Calculated properties

Crystal & Space group & Functional & Aggregate shear-wave velocity V_S [km s⁻¹] & Θ_D (elastic) [K] \\
\hline
Pb2Nb2O7 & Cmc21 & PBEsol & 2.480 & 340.4 \\
Cd2HgZnSe2S2 & Pmm2 & Stillinger-Weber (force field) & 2.320 & 263.4 \\
MgCu2SiS2TeSe & P1 & PBEsol & 2.380 & 288.2 \\
Sc4Ti4SiGe3 & I4mm & PET-OMat-S (machine-learned potential) & 3.378 & 422.7 \\
BeCdSe2 & Pmc21 & PBEsol & 2.254 & 268.5 \\
Cd4SSe2Te & Pmm2 & PBEsol & 1.656 & 181.6 \\
ordered In0.8Al0.2P & I-4 & PBEsol & 2.812 & 322.5 \\
Ba2SrTeS2 & Cm & PET-OMat-S (machine-learned potential) & 2.201 & 222.2 \\
ScSb2S4Br & C2/m & BEEF-vdW & 2.087 & 232.7 \\
Mg2PtPd & Cmmm & HSE06 & 2.428 & 323.0 \\
In4NSb2As & Pm & SevenNet-l3i5 (machine-learned potential) & 1.693 & 184.7 \\
AgBS2 & P21 & PBEsol & 2.191 & 279.2 \\
Sr2As2O2S3 & C2/m & PBEsol & 2.608 & 318.9 \\
LaSi2Ge3 & Imm2 & PET-OMAD-S (machine-learned potential) & 2.846 & 350.0 \\
Ni5PdSn2 & I4/mmm & PET-OMAD-S (machine-learned potential) & 2.789 & 394.6 \\
Ti6NbV2Zn3 & Cmmm & SevenNet-l3i5 (machine-learned potential) & 2.214 & 296.8 \\
LaMnAs & P4/nmm & rVV10 & 2.415 & 287.9 \\
CaRhCoP2 & I-4m2 & PBEsol & 3.614 & 490.1 \\
ordered Hf0.25Ti0.75Sn2 & P422 & PBEsol & 1.905 & 225.5 \\
Ba2TiOS3 & Immm & PBEsol+U & 2.738 & 324.9 \\
In3Al4P3As4 & R3m & PBEsol & 2.904 & 334.6 \\
AgZn2AlSe3S & Cm & PET-MAD-S 1.6 (machine-learned potential) & 2.191 & 257.9 \\
CdBe3SeTe3 & Amm2 & PBEsol+D3(BJ) & 2.346 & 275.4 \\
In6AsP2Sb3 & C2/m & PET-MAD-S 1.6 (machine-learned potential) & 1.917 & 219.3 \\